LiGdF4 [I41/a] by AM05 -> bulk modulus B_0 76 GPa [observed: bulk modulus = 76 GPa (Birch-Murnaghan fit)]
hexagonal close-packed lutecium by PET-OMat, Reuss's bound at 300 K, on a structure that the potential relaxed and DFT didn't -> bulk modulus B_0 39 GPa [observed: bulk modulus = 47.4 GPa (298 K)]
post-perovskite CaPtO3 by RPBE -> bulk modulus B_0 130 GPa
tiemannite (mercury(II) selenide) by optB88-vdW -> bulk modulus B_0 45 GPa [observed: bulk modulus = 50 GPa (zincblende)]